Computed values

Calculations on the (10-11) facet of rhombohedral bismuth (#166) (t_film = 11.3 Å) with BLYP (remark: doubtful: it includes the strain energy of another functional's geometry) yield a surface energy of 0.05 J/m2. Measurements on Bi (phase not stated) find a mean surface energy of 0.55 J/m² (523 K). Calculations on the (110) surface of Ni3Al4 (C2/m) (3.6 Å film) with rev-vdW-DF2 (remark: doubtful: it includes the strain energy of another functional's geometry) yield a surface energy of 1.77 J/m2. With MACE-MPA-0 (machine-learned potential), we obtain for the (110) surface of ZrTaC2 (P4/mmm) (6.9 Å film) a surface energy of 1.98 J/m2. With DFT-LDA, we obtain for the (100) facet of tetragonal CaAg2P2 (#139) (t_film = 8.4 Å) (remark: doubtful: it includes the strain energy of another functional's geometry) a surface energy of 0.91 J/m2. Calculations on the (100) facet of orthorhombic V2RuCoSi2 (#31) (t_film = 5.5 Å) with r²SCAN (remark: doubtful: it includes the strain energy of another functional's geometry) yield a surface energy of 2.80 J/m2. With GGA-PBEsol, we obtain for the (100) surface of MgHg3ZnTe5 (Imm2) (9.1 Å film) a surface energy of 0.22 J/m2. With RPBE, we obtain for the (100) facet of tetragonal ordered Cd0.8Hg0.2Te (#82) (t_film = 10.3 Å) (remark: doubtful: it includes the strain energy of another functional's geometry) a surface energy of 0.38 J/m2. With MACE-MPA-0 (machine-learned potential), we obtain for the (11-20) surface of InGa2As3 (P3m1) (4.2 Å film) a surface energy of 0.45 J/m2. With PET-OMat-S (machine-learned potential), we obtain for the (11-20) facet of rhombohedral ScNbCo2Sb2 (#160) (t_film = 6.3 Å) a surface energy of 1.57 J/m2. With r²SCAN, we obtain for the (11-20) facet of rhombohedral ordered Sc0.25In0.5Ga0.25N (#166) (t_film = 4.8 Å) (remark: doubtful: it includes the strain energy of another functional's geometry) a surface energy of 2.20 J/m2. With GGA-PBEsol, we obtain for the (10-10) facet of aluminum nitride (AlN) (t_film = 10.8 Å) (remark: doubtful: it includes the strain energy of another functional's geometry) a surface energy of 2.27 J/m2. With DFT-LDA, we obtain for the (11-20) facet of rhombohedral FeNiSi4 (#166) (t_film = 5.7 Å) (remark: doubtful) a surface energy of 1.94 J/m2. With DFT-LDA, we obtain for the (010) facet of monoclinic ordered Hf0.5Zr0.5O2 (#7) (t_film = 5.0 Å) a surface energy of 2.06 J/m2. With r²SCAN, we obtain for the (100) facet of D022 VNi3 (t_film = 5.2 Å) (remark: doubtful: it includes the strain energy of another functional's geometry) a surface energy of 2.99 J/m2. Calculations on the (11-20) facet of hexagonal Ti2PBr (#187) (t_film = 10.1 Å) with vdW-DF2 (remark: doubtful: it includes the strain energy of another functional's geometry) yield a surface energy of 0.92 J/m2. With LAK, we obtain for the (11-20) facet of rhombohedral ordered PbSe0.5Te0.5 (#166) (t_film = 4.4 Å) (remark: doubtful: it includes the strain energy of another functional's geometry) a surface energy of 0.16 J/m2. With PET-MAD-S 1.6 (machine-learned potential), we obtain for the (110) facet of alpha-tungsten disilicide (t_film = 6.9 Å) a surface energy of 2.31 J/m2. With GGA-PBEsol, we obtain for the (11-20) facet of trigonal VSiC2 (#156) (t_film = 4.7 Å) a surface energy of 2.42 J/m2. With MACE-MPA-0 (machine-learned potential), we obtain for the (110) surface of NiAl4 (I4/m) (17.3 Å film) a surface energy of 0.49 J/m2. With GGA-PBEsol, we obtain for the (010) surface of TiW4 (Fmmm) (9.0 Å film) a surface energy of 3.27 J/m2. With GGA-PBE, we obtain for the (111) facet of Cu3Au-type VPt3 (t_film = 6.8 Å) a surface energy of 1.74 J/m2. Calculations on the (11-20) facet of silver subfluoride (Ag2F) (#164) (t_film = 4.6 Å) with GGA-PBE yield a surface energy of 0.63 J/m2. Calculations on the (100) surface of C54 TiSi2 (Fddd) (3.6 Å film) with PW91 (remark: doubtful: it includes the strain energy of another functional's geometry) yield a surface energy of 1.85 J/m2. Calculations on the (001) facet of monoclinic Ni2Cu2Al3 (#12) (t_film = 17.6 Å) with MACE-MPA-0 (machine-learned potential) yield a surface energy of 1.77 J/m2.